Simulation summary

Calculations on Mg4MnBi2Te2 [P3m1] with r2SCAN+rVV10 yield an elastic shear modulus of 12 GPa and a Young's modulus of 32 GPa.